First-principles data

We ran r2SCAN+rVV10 on a free-standing (010) film of 6 cation layers cut from monoclinic (P21/c) Hf0.5Zr0.5O2 (Hf and Zr in alternate planes, with 1 NH3 taken up on each face per 27 Å² cell) (remark: not checked against measurements) and found that its surface stress along the 5.11 Å cell edge (tensile positive) is -0.13 N/m, its in-plane surface stress normal to the 5.11 Å lattice vector (positive = tensile) is 1.66 N/m and its surface shear stress magnitude along the 5.11 Å cell vector is 1.21 N/m.